First-principles data

Y3PtTeI2 (space group R3m), wavelength: 633, thickness: 10 | r2SCAN | yellowness (b*): -12 | C*: 21 | solar absorptance α_s (flat surface): 61 % | daylight transmittance at a film thickness of 10 nm: 78 % | spectral width of the hyperbolic region: 0.00 eV | reflectivity difference ΔR between polarisations at λ = 633 nm: 9 points